Computed values

wurtzite-phase ZnO(0001) hydroxylated to a coverage of 5.6 bridge-bonded OH per nm², reaction Hf(NMe2)4 → Hf(NMe2)3* + NMe2* (with further changes of bonds; Hf(NMe2)4 = tetrakis(dimethylamido)hafnium), in-plane cell area 1.08 nm² / r2SCAN+rVV10 (remark: crowded by its periodic images; the polar slab has an unscreened field; the saddle may be that of another motion) / q_Bader of the reacting Zn atom at the transition state: 1.24 e / q_Bader of the reacting O atom at the transition state: -1.31 e / q_Bader of the reacting Hf atom at the transition state: 2.56 e / q_Bader of the reacting N atom at the transition state: -1.16 e